First-principles data

Task: estimate the rev-vdW-DF2 result for the reaction Zr(CH2)(CH3)Cp2* → Zr(CH3)Cp2* + CH2* on Si-terminated ZrSi2(021) (axes c < a < b).
Answer: Zr–C distance in the transition state, breaking bond 3.23 Å, ν‡ (magnitude of the imaginary frequency, fixed slab) 17 1/cm, net Bader charge of the adsorbate at the transition state -0.72 e and E_ZPE(TS) − E_ZPE(IS) 0.01 eV